Simulation summary

According to PBEsol, a (311) slab of fluorite protactinium dioxide (8.1 Å film) has a calculated electronic band gap of 0.0 eV.
According to r2SCAN-L, SiSn [I213, no. 199] (remark: doubtful: it includes the strain energy of another functional's geometry) has an enthalpy of formation of 0.4 eV per atom.
At the DD-PBE0 level, a Zr(Gd) center in GdH2O2Cl [P21/m, no. 11] (1 in 4) shows a net magnetic moment of the simulation cell (spin only) of 22 μB and a highest spin moment of any atom of 6.862 μB.
According to PBEsol, a Be(Ga) center (site 2 of 2) in monoclinic gallium sesquisulfide (1 in 12) (remark: doubtful) has a net magnetic moment of the simulation cell (spin only) of 0.287 μB and a highest spin moment of any atom of 0.081 μB.
According to r2SCAN, a Se(S) center in Cu2ZnSiS2Te2 [Fmm2, no. 42] (1 in 8) has a unit-cell parameter a of 7.884 Å, a lattice parameter b of 8.073 Å, a lattice parameter c of 11.19 Å, an average distance from the impurity site to the 4 nearest atoms of 2.430 Å and a volume change per atom of 0.987 %.
According to HSE06, AuSb [Pnma] (remark: doubtful: it includes the strain energy of another functional's geometry) has an enthalpy of formation of 0.0 eV per atom.
According to PET-OMat-S (machine-learned potential), a H(i)^{0} center in TiV2Cr [P4/mmm, no. 123] (32-atom cell, from the pure elements) has an E_form of -0.6 eV.
According to r2SCAN+rVV10, a Cu(Ta) center in double perovskite strontium aluminum tantalate (1 in 4) has an energy of substitution of 12.5 eV.